[r²SCAN] WMo3S7Se [P3m1] (remark: doubtful: it includes the strain energy of another functional's geometry): energy of formation = -0.94 eV/atom